Calculated properties

BiGaO3 (Pcca), (001) surface, 5.0 Å film by PBEsol → VBM depth below vacuum 5.1 eV
Y3ZnAl2 (P-3m1) by LDA (VWN) → N(E) within ~0.4 eV of E_F 0.586 states/eV per atom
(100) IrCuZnGa surface (I-4m2), 3.8 Å thick film by HSE06 → calculated energy band gap 0.0 eV
chalcopyrite copper indium ditelluride, substitutional tungsten on the indium site (W(In)), 1 out of 8 by r2SCAN → unit-cell parameter a 6.215 Å, c-axis length 12.42 Å, doped-site bond distance d_avg, averaged over the 4 nearest neighbours 2.639 Å, ΔV/V (per-atom volumes) -1.155 %
zincblende lithium bromide, substitutional iodine on the bromine site (I(Br)), 1 out of 27 by B1WC → calculated width of the largest electronic gap close to E_F 5.748 eV, calculated energy gap between occupied and unoccupied states 5.748 eV [observed: undoped LiBr (Fm-3m): band gap = 7.9 eV]
(110) NbW surface (Amm2), 8.3 Å thick film by HSE12s → work function 3.9 eV
RbLiH2Br2Cl2 (C2) by PBEsol → atomic volume 25 Å³ per atom
Ba2SiSe3S2 (Cm) by r2SCAN → atomic volume 30 Å³ per atom